Computed values

## YInN2 (C2/m), C2/m order
PET-OMat-S (machine-learned potential) results
formation energy per atom: -0.8 eV/atom

## wurtzite ZnO (P6_3mc)
LDA results
remark: doubtful
static k value: 10
expt.: static permittivity = 8.8 (298 K)

## ZrSe2 (Pca2_1)
LAK results
remark: doubtful: it includes the strain energy of another functional's geometry
formation energy per atom: -1.3 eV/atom

## Nb2YLaO8 (C2)
LDA results
volume: 12 A^3/atom